Task: estimate the DD-RSH-CAM result for the Si interstitial (Siᵢ) in Al₂SbAs [P4̄m2, no. 115] (ordered alloy).
Answer: shortest Si–Al separation, defect charge 0 2.33 Å